Computed values

Ru on Zr's site in monoclinic ZrO2 (P21/c) (charge +1, spin 3/2, about C1 symmetry, nucleus: Zr with 7 O at 2.04 to 2.25 Å, 3.2 Å from the atom with the most spin) was studied in r²SCAN on HSE06 geometries (remark: not checked against measurements; the sign means little, as η is near 1), where its ⁹¹Zr quadrupole coupling constant C_Q equals -19.3 MHz. A carbon–fluorine defect pair (C_O–F_O) in HfZrO4 (Pc, No. 7) (polar orthorhombic phase, Hf and Zr in alternate (001) planes, charge 0, spin 1/2, on the O site with 1 Hf and 2 Zr at a mean 2.11 Å and the O site with 2 Hf and 2 Zr at a mean 2.19 Å, about C1 symmetry, nucleus: Zr with 6 O at 2.04 to 2.32 Å and 1 C at 2.22 Å, 2.22 Å from the atom with the most spin) was studied in PBEsol on HSE06 geometries (remark: this charge is never the stable one), where its ⁹¹Zr quadrupole coupling constant C_Q equals -20.7 MHz and its Voronoi spin population of the atom equals 0.062 electrons.